Relaxed structures from a DFT study of interstitial H near the interface of SiO2 on relaxed Si0.25Ge0.75(001)

They can include metastable forms and reference structures, such as a clean host or a free molecule. Learned potentials proposed many of the starting structures, and made any amorphous part.

A periodic cell (Ge70H5O72Si66, charge -1), relaxed in r2SCAN:
213
Lattice="11.2212 0 0 0 11.2212 0 0.0683 0.5976 30.4881" pbc="T T T"
O 10.563 5.573 0.115
O 11.132 0.317 0.346
O 5.372 9.301 0.449
O 3.572 11.124 0.436
Ge 6.671 1.179 0.502
Ge 1.668 7.425 0.485
Si 4.792 4.824 0.708
Si 6.678 6.382 0.72
Si 0.968 1.484 0.805
Si 10.077 10.372 0.818
Si 9.629 4.494 0.895
Si 5.879 8.373 1.709
Si 2.757 0.375 1.815
Ge 5.663 2.939 1.926
Ge 2.904 5.815 1.868
Ge 8.34 0.187 2.027
Ge 0.092 8.646 1.957
Ge 11.049 3.035 2.101
Ge 8.301 5.748 2.323
Ge 4.167 1.602 3.324
Ge 1.451 4.406 3.327
Ge 4.296 7.266 3.279
Ge 7.041 9.82 3.316
Ge 1.575 10.026 3.311
Ge 9.855 7.27 3.417
Ge 9.707 1.595 3.513
Ge 7.003 4.192 3.59
Ge 0.031 0.135 4.745
Si 2.908 8.62 4.74
Ge 5.581 11.304 4.684
Si 2.82 3.004 4.75
Ge 5.56 5.746 4.791
Ge 0.023 5.782 4.773
Si 8.469 8.611 4.819
Si 8.431 2.936 4.984
Ge 1.43 1.595 6.131
Ge 1.466 7.22 6.119
Ge 7.055 7.168 6.142
Ge 6.989 1.483 6.186
Si 4.164 4.361 6.168
Si 9.853 4.378 6.199
Si 4.223 9.971 6.152
Si 9.847 9.977 6.166
Ge 2.838 0.154 7.542
Ge 5.577 2.956 7.544
Ge 5.624 8.591 7.54
Ge 0.02 2.981 7.569
Ge 2.809 5.768 7.562
Ge 8.451 5.76 7.575
Ge 0.018 8.59 7.554
Ge 8.454 11.339 7.58
Ge 4.196 1.575 9.008
Ge 9.831 1.571 8.991
Ge 7.036 4.328 8.975
Ge 1.427 4.356 9.008
Ge 4.213 7.191 8.974
Ge 9.824 7.19 9.002
Ge 7.043 9.948 9.001
Ge 1.442 9.969 8.993
Si 2.834 2.988 10.399
Si 8.452 2.965 10.373
Ge 5.597 5.742 10.371
Ge 11.204 5.736 10.408
Si 2.844 8.581 10.385
Si 8.423 8.577 10.391
Ge 5.628 11.375 10.405
Ge 11.237 11.369 10.411
Si 9.796 9.953 11.734
Ge 1.455 1.6 11.797
Ge 7.073 1.601 11.789
Si 9.797 4.321 11.771
Si 4.201 4.359 11.769
Ge 1.444 7.154 11.76
Ge 7.015 7.168 11.763
Si 4.223 9.957 11.752
Ge 8.398 5.709 13.145
Ge 11.17 8.541 13.089
Ge 5.644 3.05 13.168
Ge 11.22 2.996 13.2
Ge 2.818 5.712 13.207
Ge 5.571 8.562 13.176
Ge 2.902 11.382 13.159
Ge 8.475 11.358 13.172
Ge 1.381 9.951 14.427
Ge 9.812 7.083 14.543
Ge 4.336 1.598 14.594
Ge 9.829 1.589 14.627
Ge 4.143 7.178 14.645
Ge 7.061 9.921 14.557
Ge 1.424 4.327 14.706
Ge 6.983 4.454 14.7
Si 8.49 8.541 15.906
Si 2.649 8.58 15.925
Si 2.861 2.878 16.031
Si 8.404 2.984 15.978
Ge 0.081 11.348 15.961
Ge 5.758 11.354 16.012
Ge 11.211 5.794 16.112
Ge 5.551 5.909 16.171
Ge 3.757 10.367 17.021
Si 2.049 0.875 17.123
Si 10.302 9.502 17.096
Si 0.805 7.8 17.243
Si 7.192 1.542 17.367
Si 4.256 4.258 17.383
Si 7.052 7.421 17.422
Ge 9.867 4.191 17.461
H 10.91 3.166 17.94
O 8.439 0.863 18.252
H 6.838 4.001 18.327
O 7.825 6.423 18.417
O 6.455 8.591 18.436
O 3.278 5.053 18.495
H 3.949 10.018 18.493
Si 5.73 2.865 18.582
O 9.9 9.91 18.647
O 1.904 0.847 18.777
O 4.403 1.706 18.829
O 0.959 7.644 18.892
Si 8.831 5.45 19.212
Si 9.021 11.068 19.363
Si 3.048 1.61 19.668
O 0.896 5.161 19.67
Si 2.401 4.599 19.78
O 2.332 3.025 19.948
O 9.928 6.483 19.863
Si 6.646 9.17 19.94
Si 0.304 6.634 19.98
O 7.729 10.363 20.052
O 5.99 2.978 20.233
O 9.984 0.615 20.445
O 8.091 4.724 20.463
O 5.213 9.716 20.5
Si 6.666 4.191 21.028
O 7.118 7.997 20.98
O 3.311 0.94 21.113
O 5.604 5.423 21.061
O 2.985 5.17 21.166
O 4.003 7.527 21.298
O 0.691 7.139 21.467
Si 4.247 5.983 21.707
Si 4.437 9.015 21.747
Si 10.61 11.499 21.911
O 1.003 11.547 22.135
O 3.135 9.836 22.224
O 10.166 9.968 22.158
Si 2.613 11.38 22.32
O 6.944 3.604 22.503
Si 6.949 8.008 22.593
O 5.566 8.82 22.928
O 9.919 1.246 23.011
Si 0.544 6.904 23.05
O 6.905 6.512 23.192
O 4.246 5.816 23.323
O 8.192 8.708 23.3
O 11.082 5.479 23.389
Si 9.713 9.152 23.46
O 10.776 7.986 23.709
O 3.143 0.7 23.761
O 1.966 7.022 23.798
Si 6.616 3.101 23.983
O 5.226 2.296 24.115
Si 9.358 1.962 24.344
O 7.748 2.024 24.409
O 9.884 3.466 24.358
Si 3.239 6.317 24.483
Si 10.173 5.006 24.637
Si 7.215 5.959 24.684
O 8.822 5.875 24.823
O 9.693 10.065 24.762
Si 4.095 1.415 24.856
O 6.615 4.461 24.895
O 2.803 5.04 25.362
O 3.978 7.399 25.429
O 9.865 1.219 25.696
O 3.172 2.448 25.685
O 6.586 7.035 25.741
O 4.752 11.598 25.938
O 10.999 5.148 26.015
Si 10.254 10.901 25.98
O 0.646 10.757 26.11
Si 3.213 3.885 26.4
Si 5.223 7.611 26.439
O 5.238 9.177 26.876
O 4.652 4.182 27.071
Si 4.521 10.603 27.209
O 9.598 10.298 27.337
O 2.918 10.438 27.392
Si 1.434 11.026 27.503
O 2.18 3.852 27.619
Si 10.737 5.082 27.596
O 1.321 1.38 27.805
O 5.016 6.716 27.777
O 9.231 5.59 27.94
O 10.938 3.56 28.163
Si 5.239 5.165 28.204
O 6.801 4.759 28.332
O 0.584 6.095 28.29
Si 1.176 2.869 28.387
O 5.053 11.191 28.645
Si 10.303 9.757 28.687
O 0.643 10.23 28.675
O 10.34 8.159 28.869
Si 8.072 5.436 29.054
Si 0.176 7.086 29.509
O 4.515 4.972 29.64
H 7.424 2.323 29.743
O 7.536 6.836 29.726
O 1.57 2.837 29.948
O 9.488 10.397 29.921
O 8.669 4.481 30.241
Si 5.1 11.348 30.283
H 2.739 9.043 30.439

A periodic cell (Ge70H5O72Si66, net moment 1 μB), relaxed in r2SCAN:
213
Lattice="11.2212 0 0 0 11.2212 0 0.0683 0.5976 30.4881" pbc="T T T"
O 10.551 5.587 0.117
O 11.128 0.309 0.351
O 5.38 9.298 0.449
O 3.576 11.118 0.444
Ge 6.673 1.179 0.505
Ge 1.667 7.424 0.485
Si 4.793 4.821 0.706
Si 6.683 6.377 0.717
Si 0.968 1.474 0.8
Si 10.077 10.362 0.826
Si 9.633 4.494 0.897
Si 5.883 8.369 1.708
Si 2.757 0.372 1.817
Ge 5.661 2.939 1.928
Ge 2.904 5.814 1.866
Ge 8.339 0.185 2.028
Ge 0.094 8.64 1.964
Ge 11.056 3.034 2.095
Ge 8.301 5.745 2.326
Ge 4.163 1.605 3.326
Ge 1.45 4.407 3.325
Ge 4.293 7.267 3.276
Ge 7.038 9.821 3.317
Ge 1.574 10.026 3.315
Ge 9.85 7.27 3.419
Ge 9.707 1.599 3.507
Ge 6.998 4.193 3.592
Ge 0.027 0.139 4.742
Si 2.907 8.622 4.74
Ge 5.576 11.306 4.684
Si 2.816 3.008 4.751
Ge 0.02 5.782 4.771
Ge 5.555 5.751 4.788
Si 8.465 8.614 4.82
Si 8.429 2.939 4.982
Ge 1.422 1.6 6.13
Ge 1.461 7.223 6.115
Ge 7.048 7.173 6.141
Ge 6.984 1.488 6.183
Si 4.157 4.369 6.166
Si 9.847 4.382 6.199
Si 4.218 9.976 6.153
Si 9.841 9.983 6.165
Ge 2.83 0.161 7.54
Ge 5.57 2.965 7.538
Ge 5.618 8.598 7.539
Ge 11.235 8.595 7.548
Ge 11.234 2.985 7.569
Ge 2.801 5.775 7.561
Ge 8.443 5.767 7.572
Ge 8.447 11.344 7.577
Ge 4.184 1.592 9.001
Ge 9.82 1.577 8.99
Ge 7.024 4.337 8.971
Ge 1.417 4.366 9.005
Ge 4.203 7.201 8.972
Ge 9.815 7.201 8.996
Ge 1.433 9.975 8.988
Ge 7.034 9.957 9.001
Si 2.822 3.001 10.399
Si 8.436 2.973 10.369
Ge 11.187 5.744 10.402
Ge 5.587 5.754 10.369
Si 2.835 8.594 10.383
Si 8.419 8.588 10.39
Ge 5.616 11.395 10.392
Ge 11.224 11.371 10.406
Ge 1.425 7.166 11.749
Si 4.211 9.988 11.738
Si 9.785 9.964 11.741
Ge 1.435 1.608 11.787
Ge 7.056 1.611 11.79
Si 9.772 4.333 11.764
Si 4.189 4.376 11.768
Ge 7.011 7.18 11.758
Ge 11.159 8.547 13.091
Ge 5.574 8.602 13.145
Ge 11.187 2.999 13.182
Ge 5.631 3.066 13.169
Ge 2.802 5.732 13.197
Ge 8.378 5.714 13.155
Ge 2.884 11.4 13.157
Ge 8.458 11.372 13.18
Ge 1.368 9.965 14.424
Ge 9.804 7.085 14.544
Ge 4.321 1.625 14.596
Ge 9.809 1.599 14.64
Ge 4.133 7.237 14.586
Ge 7.059 9.927 14.571
Ge 1.399 4.326 14.673
Ge 6.955 4.459 14.723
Si 8.49 8.531 15.923
Si 2.648 8.594 15.911
Si 2.815 2.878 16.031
Si 8.393 3.003 16.016
Ge 0.047 11.336 15.963
Ge 5.73 11.363 16.006
Ge 11.224 5.797 16.104
Ge 5.507 5.981 16.139
Ge 3.733 10.381 17.039
Si 2.001 0.876 17.119
Si 3.6 4.843 17.113
Si 10.313 9.471 17.118
Si 0.834 7.789 17.239
Si 7.255 1.458 17.373
Si 7.042 7.404 17.424
Ge 9.892 4.205 17.48
H 10.912 3.167 17.975
H 5.457 3.849 17.959
O 8.502 0.785 18.237
O 7.73 6.283 18.373
O 6.503 8.568 18.467
H 3.937 10.059 18.52
Si 5.717 2.578 18.699
O 3.333 4.955 18.739
O 9.937 9.848 18.687
O 1.84 0.878 18.777
O 4.276 1.84 18.886
O 1.028 7.642 18.888
Si 8.868 5.503 19.212
Si 9.067 11.018 19.39
Si 2.913 1.622 19.735
O 0.865 5.195 19.769
O 9.928 6.605 19.784
Si 2.335 4.573 19.957
Si 0.308 6.702 19.995
Si 6.684 9.143 19.972
O 2.184 2.997 20.119
O 7.751 10.353 20.075
O 6.308 2.925 20.161
O 10.023 0.589 20.454
O 8.132 4.798 20.48
O 5.245 9.675 20.522
O 7.167 7.963 20.995
O 3.306 0.869 21.095
Si 6.76 4.178 21.071
O 5.559 5.265 21.085
O 2.941 5.13 21.334
O 4.065 7.457 21.297
O 0.65 7.219 21.485
Si 4.262 5.924 21.777
Si 4.473 8.953 21.764
Si 10.63 11.474 21.933
O 1.028 11.473 22.145
O 3.171 9.776 22.236
O 10.132 9.961 22.182
Si 2.636 11.314 22.34
O 7.024 3.542 22.514
Si 6.989 7.955 22.611
O 5.602 8.763 22.941
O 9.977 1.259 23.014
Si 0.557 6.947 23.074
O 6.938 6.442 23.166
O 8.226 8.632 23.345
O 11.073 5.529 23.392
O 4.309 5.826 23.391
Si 9.722 9.157 23.508
O 3.181 0.67 23.752
O 2.008 7.021 23.765
O 10.84 8.046 23.78
Si 6.668 3.052 24.004
O 5.276 2.247 24.09
O 9.897 3.487 24.329
O 7.802 1.986 24.436
Si 9.415 1.968 24.356
Si 3.249 6.323 24.515
Si 10.185 5.022 24.644
Si 7.223 5.928 24.686
O 8.828 5.878 24.847
O 9.655 10.111 24.777
Si 4.128 1.399 24.852
O 6.646 4.421 24.894
O 2.785 5.043 25.368
O 3.955 7.412 25.472
O 3.209 2.461 25.643
O 9.954 1.248 25.704
O 6.562 7.015 25.706
O 4.768 11.593 25.946
O 11.015 5.145 26.017
Si 10.275 10.913 25.995
O 0.662 10.71 26.108
Si 3.225 3.883 26.392
Si 5.23 7.611 26.451
O 5.272 9.177 26.878
O 4.662 4.202 27.053
Si 4.539 10.594 27.218
O 9.612 10.326 27.352
O 2.937 10.409 27.388
Si 1.453 10.998 27.501
O 2.198 3.822 27.612
Si 10.749 5.063 27.601
O 1.341 1.357 27.777
O 5.048 6.72 27.792
O 9.242 5.57 27.94
O 10.951 3.535 28.145
Si 5.252 5.163 28.206
O 6.811 4.746 28.331
O 0.594 6.07 28.303
Si 1.187 2.841 28.374
Si 10.316 9.753 28.691
O 0.657 10.224 28.683
O 5.06 11.192 28.651
O 10.354 8.151 28.839
Si 8.081 5.423 29.056
Si 0.178 7.081 29.505
O 4.52 4.964 29.636
H 7.424 2.325 29.747
O 7.543 6.825 29.724
O 1.575 2.808 29.935
O 9.497 10.372 29.933
O 8.677 4.471 30.245
Si 5.105 11.347 30.29
H 2.741 9.044 30.447

A periodic cell (Ge70H5O72Si66, net moment 1 μB), relaxed in r2SCAN:
213
Lattice="11.2212 0 0 0 11.2212 0 0.0683 0.5976 30.4881" pbc="T T T"
O 10.571 5.57 0.105
O 11.147 0.325 0.35
O 3.581 11.124 0.444
Ge 6.68 1.182 0.506
Ge 1.675 7.425 0.482
O 5.383 9.303 0.456
Si 4.8 4.821 0.712
Si 6.688 6.382 0.721
Si 0.982 1.49 0.818
Si 10.09 10.38 0.819
Si 9.64 4.495 0.894
Si 5.887 8.373 1.714
Si 2.768 0.375 1.823
Ge 5.671 2.941 1.932
Ge 2.91 5.817 1.868
Ge 8.349 0.19 2.028
Ge 0.101 8.648 1.956
Ge 11.056 3.039 2.109
Ge 8.312 5.75 2.324
Ge 4.175 1.607 3.331
Ge 1.458 4.411 3.331
Ge 4.3 7.268 3.28
Ge 7.049 9.824 3.319
Ge 1.581 10.027 3.315
Ge 9.861 7.276 3.417
Ge 9.711 1.6 3.516
Ge 7.011 4.197 3.591
Ge 0.036 0.138 4.745
Si 2.913 8.624 4.743
Ge 5.587 11.308 4.688
Si 2.826 3.009 4.755
Ge 0.028 5.788 4.775
Ge 5.565 5.751 4.789
Si 8.476 8.615 4.822
Si 8.435 2.942 4.989
Ge 1.432 1.599 6.132
Ge 1.47 7.226 6.122
Ge 7.058 7.173 6.141
Ge 6.992 1.49 6.191
Si 4.17 4.369 6.17
Si 9.856 4.385 6.202
Si 4.226 9.976 6.155
Si 9.852 9.983 6.169
Ge 2.839 0.161 7.544
Ge 5.58 2.966 7.549
Ge 5.627 8.596 7.539
Ge 0.022 2.985 7.57
Ge 2.812 5.773 7.563
Ge 8.452 5.768 7.576
Ge 0.022 8.597 7.556
Ge 8.457 11.345 7.58
Ge 4.192 1.588 9.007
Ge 9.83 1.578 8.992
Ge 7.039 4.338 8.982
Ge 1.427 4.364 9.006
Ge 4.215 7.198 8.973
Ge 9.823 7.2 9.003
Ge 1.442 9.977 8.997
Ge 7.044 9.955 9
Si 2.828 2.999 10.403
Si 8.453 2.971 10.38
Ge 11.199 5.74 10.403
Ge 5.599 5.756 10.377
Si 2.845 8.587 10.384
Si 8.424 8.588 10.395
Ge 5.627 11.389 10.394
Ge 11.23 11.375 10.414
Ge 1.437 7.159 11.749
Si 4.226 9.974 11.737
Si 9.791 9.964 11.745
Ge 1.44 1.611 11.799
Ge 7.067 1.604 11.791
Si 9.798 4.329 11.777
Si 4.202 4.37 11.768
Ge 7.021 7.181 11.773
Ge 11.166 8.541 13.085
Ge 2.894 11.387 13.14
Ge 11.203 3 13.22
Ge 5.641 3.057 13.168
Ge 2.813 5.722 13.195
Ge 8.4 5.711 13.156
Ge 5.583 8.601 13.168
Ge 8.463 11.369 13.188
Ge 1.374 9.965 14.407
Ge 9.816 7.087 14.549
Ge 4.321 1.6 14.574
Ge 4.13 7.228 14.591
Ge 7.063 9.938 14.596
Ge 9.794 1.602 14.661
Ge 1.423 4.338 14.701
Ge 6.97 4.463 14.71
Si 8.497 8.531 15.933
Si 2.655 8.602 15.897
Ge 0.052 11.335 15.946
Si 2.836 2.854 16.015
Ge 5.734 11.39 16.029
Si 8.372 3.01 16.05
Ge 11.229 5.804 16.116
Ge 5.531 5.982 16.109
Ge 3.744 10.371 17.034
Si 2.002 0.851 17.115
Si 10.333 9.467 17.099
Si 0.845 7.808 17.233
Si 4.248 4.301 17.253
Si 7.262 1.459 17.445
Si 7.058 7.386 17.428
Ge 9.911 4.191 17.476
H 5.419 3.462 17.64
H 10.934 3.15 17.954
O 8.597 0.737 18.146
O 7.774 6.284 18.378
O 6.485 8.529 18.478
H 3.932 10.017 18.509
O 3.446 4.9 18.571
O 9.997 9.818 18.683
O 1.798 0.812 18.774
O 4.263 1.676 18.932
O 1.025 7.71 18.887
Si 8.898 5.476 19.21
Si 5.86 1.793 19.296
Si 9.108 10.994 19.347
O 0.991 5.238 19.61
Si 2.855 1.577 19.73
Si 2.44 4.569 19.795
O 9.982 6.544 19.798
O 2.181 3.007 19.96
O 6.031 3.235 20.01
Si 0.365 6.69 19.959
Si 6.693 9.142 19.966
O 7.782 10.333 20.013
O 10.027 0.584 20.432
O 8.142 4.762 20.465
O 5.259 9.694 20.525
Si 6.697 4.287 21.021
O 7.187 7.997 21.02
O 5.641 5.505 21.09
O 3.202 0.942 21.161
O 3.043 5.085 21.191
O 3.956 7.517 21.257
O 0.71 7.134 21.471
Si 4.247 5.996 21.722
Si 4.442 8.981 21.744
Si 10.582 11.455 21.926
O 10.063 9.944 22.146
O 3.156 9.817 22.231
O 0.968 11.439 22.199
O 6.883 3.532 22.426
Si 2.577 11.328 22.386
Si 6.964 7.976 22.629
O 5.548 8.737 22.931
O 9.913 1.243 22.993
Si 0.534 6.902 23.057
O 6.96 6.465 23.186
O 4.253 5.865 23.334
O 11.064 5.481 23.392
O 8.153 8.704 23.401
Si 9.683 9.146 23.486
O 10.759 7.987 23.694
O 3.123 0.663 23.804
O 1.954 7.022 23.807
Si 6.6 3.064 23.94
O 5.209 2.26 24.077
Si 9.348 1.956 24.329
O 9.85 3.468 24.323
O 7.735 1.991 24.353
Si 3.228 6.326 24.502
Si 10.17 4.993 24.649
Si 7.221 5.928 24.696
O 6.621 4.422 24.843
O 9.733 10.089 24.759
Si 4.097 1.399 24.875
O 8.823 5.86 24.874
O 2.804 5.025 25.346
O 3.949 7.402 25.465
O 9.856 1.235 25.689
O 3.191 2.447 25.695
O 6.552 6.998 25.727
O 4.775 11.595 25.948
O 11.011 5.102 26.017
Si 10.27 10.925 25.989
O 0.661 10.799 26.117
Si 3.225 3.889 26.405
Si 5.214 7.604 26.454
O 5.256 9.173 26.875
O 4.667 4.204 27.057
Si 4.537 10.596 27.22
O 9.613 10.31 27.337
O 2.933 10.431 27.386
Si 1.455 11.035 27.515
O 2.2 3.86 27.629
Si 10.75 5.069 27.604
O 1.364 1.386 27.834
O 5.025 6.723 27.801
O 9.244 5.578 27.942
O 10.961 3.555 28.185
Si 5.25 5.167 28.212
O 6.812 4.76 28.328
O 0.591 6.1 28.277
Si 1.205 2.876 28.41
Si 10.316 9.761 28.687
O 0.657 10.231 28.674
O 5.063 11.187 28.654
O 10.348 8.162 28.863
Si 8.083 5.433 29.057
Si 0.182 7.087 29.501
O 4.527 4.959 29.644
H 7.431 2.328 29.748
O 7.546 6.834 29.727
O 9.503 10.403 29.922
O 1.597 2.852 29.969
O 8.675 4.477 30.246
Si 5.11 11.349 30.292
H 2.749 9.044 30.443

A periodic cell (Ge70H5O72Si66, charge +1), relaxed in r2SCAN:
213
Lattice="11.2212 0 0 0 11.2212 0 0.0683 0.5976 30.4881" pbc="T T T"
O 10.579 5.563 0.095
O 11.146 0.313 0.359
O 3.58 11.126 0.445
Ge 6.684 1.171 0.498
Ge 1.676 7.423 0.474
O 5.377 9.3 0.466
Si 4.801 4.818 0.71
Si 6.685 6.381 0.721
Si 0.978 1.486 0.808
Si 10.09 10.371 0.832
Si 9.639 4.495 0.88
Si 5.891 8.369 1.716
Si 2.769 0.379 1.82
Ge 5.68 2.934 1.923
Ge 2.913 5.815 1.864
Ge 8.351 0.188 2.033
Ge 0.111 8.641 1.958
Ge 11.057 3.039 2.099
Ge 8.319 5.75 2.317
Ge 4.187 1.602 3.326
Ge 1.466 4.404 3.323
Ge 4.307 7.26 3.28
Ge 7.059 9.817 3.321
Ge 1.593 10.023 3.311
Ge 9.873 7.267 3.415
Ge 9.723 1.597 3.512
Ge 7.025 4.189 3.583
Ge 0.049 0.134 4.739
Si 2.84 3.005 4.749
Si 2.928 8.62 4.741
Ge 5.599 11.301 4.684
Ge 5.58 5.742 4.783
Ge 0.042 5.78 4.77
Si 8.491 8.609 4.82
Si 8.452 2.939 4.984
Ge 1.451 1.591 6.126
Ge 1.487 7.217 6.115
Ge 7.075 7.162 6.136
Ge 7.013 1.481 6.18
Si 4.189 4.359 6.168
Si 9.876 4.377 6.199
Si 4.245 9.968 6.154
Si 9.871 9.976 6.164
Ge 2.861 0.153 7.538
Ge 5.607 2.953 7.539
Ge 0.045 8.59 7.55
Ge 5.649 8.587 7.535
Ge 0.046 2.978 7.564
Ge 2.834 5.769 7.557
Ge 8.473 5.761 7.571
Ge 8.478 11.339 7.575
Ge 4.226 1.573 8.999
Ge 9.86 1.567 8.987
Ge 7.067 4.322 8.973
Ge 1.455 4.353 9
Ge 4.239 7.189 8.971
Ge 9.849 7.192 8.994
Ge 7.072 9.943 8.993
Ge 1.471 9.964 8.99
Si 2.873 2.99 10.387
Si 8.488 2.962 10.375
Ge 5.627 5.739 10.365
Ge 11.228 5.734 10.394
Si 2.873 8.578 10.386
Si 8.456 8.581 10.388
Ge 0.044 11.364 10.406
Ge 5.655 11.367 10.393
Ge 1.464 7.148 11.749
Si 9.832 9.949 11.739
Si 4.257 9.956 11.749
Ge 1.498 1.597 11.776
Ge 7.103 1.586 11.778
Si 9.834 4.323 11.772
Si 4.233 4.361 11.766
Ge 7.051 7.162 11.753
Ge 8.438 5.716 13.148
Ge 11.201 8.53 13.091
Ge 0.067 3.008 13.181
Ge 5.68 3.04 13.153
Ge 2.84 5.709 13.196
Ge 5.605 8.55 13.163
Ge 2.927 11.375 13.152
Ge 8.505 11.357 13.176
Ge 1.418 9.942 14.419
Ge 4.366 1.605 14.581
Ge 9.91 1.589 14.593
Ge 9.856 7.072 14.557
Ge 4.153 7.185 14.621
Ge 7.12 9.875 14.552
Ge 1.464 4.335 14.722
Ge 7.005 4.444 14.688
Si 8.549 3.065 15.943
Si 8.526 8.499 15.942
Si 2.684 8.583 15.927
Ge 0.109 11.329 15.951
Ge 5.746 11.287 15.962
Si 2.89 2.858 16.053
Ge 0.046 5.811 16.143
Ge 5.566 5.929 16.146
Si 2.05 0.852 17.141
Si 7.462 1.36 17.081
Si 10.332 9.494 17.111
Ge 3.772 10.353 17.069
Si 0.859 7.824 17.273
Si 4.113 4.433 17.383
Si 7.059 7.379 17.443
Ge 9.942 4.229 17.544
H 6.298 2.341 17.665
H 10.945 3.172 18.028
O 8.436 0.888 18.292
O 3.074 5.212 18.427
O 7.692 6.23 18.401
O 6.505 8.546 18.472
H 4.009 10.023 18.537
Si 5.312 2.922 18.705
O 9.916 9.931 18.651
O 1.863 0.801 18.804
O 1.038 7.711 18.925
O 4.354 1.682 19.091
Si 8.877 5.547 19.26
Si 9.037 11.057 19.399
O 9.896 6.723 19.744
Si 2.861 1.631 19.764
O 2.224 3.1 19.778
Si 2.274 4.691 19.75
O 0.772 5.255 19.755
O 6.352 3.229 19.876
Si 0.271 6.781 20.009
Si 6.663 9.156 19.969
O 7.721 10.374 20.042
O 9.983 0.612 20.471
O 5.224 9.706 20.498
O 8.191 4.898 20.589
Si 6.746 4.312 21.027
O 5.561 5.411 21.016
O 7.15 8.005 21.017
O 2.974 5.147 21.116
O 3.097 1.084 21.241
O 3.972 7.525 21.253
O 0.607 7.253 21.506
Si 4.21 5.989 21.692
Si 4.421 9.005 21.733
Si 10.534 11.458 21.968
O 3.132 9.859 22.169
O 9.985 9.955 22.175
O 0.918 11.41 22.226
O 6.831 3.496 22.396
Si 2.528 11.35 22.411
Si 6.923 7.979 22.629
O 5.527 8.782 22.922
O 9.886 1.258 23.025
Si 0.484 6.96 23.094
O 6.866 6.454 23.151
O 4.2 5.823 23.295
O 10.994 5.54 23.376
O 8.134 8.639 23.42
Si 9.634 9.165 23.533
O 3.08 0.628 23.842
O 1.932 7.016 23.787
O 10.763 8.061 23.786
Si 6.553 3.05 23.926
O 5.172 2.233 24.05
O 9.827 3.488 24.315
O 7.705 2.009 24.36
Si 9.318 1.979 24.356
Si 3.198 6.307 24.483
Si 10.121 5.019 24.637
Si 7.158 5.925 24.668
O 6.556 4.421 24.806
O 8.758 5.864 24.839
O 9.613 10.14 24.782
Si 4.073 1.385 24.884
O 2.779 5.012 25.333
O 3.927 7.387 25.43
O 9.822 1.269 25.721
O 3.175 2.443 25.696
O 6.512 6.999 25.703
O 10.97 5.144 25.997
Si 10.21 10.947 26.01
O 4.771 11.596 25.953
O 0.602 10.789 26.105
Si 3.207 3.885 26.403
Si 5.176 7.599 26.439
O 5.21 9.165 26.861
O 4.65 4.202 27.052
Si 4.507 10.593 27.216
O 9.571 10.326 27.362
O 2.898 10.451 27.357
Si 1.415 11.04 27.493
O 2.18 3.863 27.623
Si 10.73 5.091 27.588
O 1.314 1.394 27.799
O 4.993 6.718 27.785
O 9.226 5.599 27.932
O 10.938 3.574 28.16
Si 5.234 5.167 28.205
O 6.799 4.77 28.316
O 0.581 6.114 28.258
Si 1.173 2.88 28.39
Si 10.294 9.765 28.697
O 0.634 10.24 28.666
O 5.037 11.166 28.654
O 10.337 8.166 28.866
Si 8.069 5.441 29.048
Si 0.179 7.091 29.491
O 4.522 4.96 29.643
H 7.444 2.319 29.746
O 7.533 6.84 29.724
O 1.571 2.841 29.949
O 9.491 10.394 29.944
O 8.668 4.485 30.234
Si 5.104 11.341 30.289
H 2.751 9.045 30.441
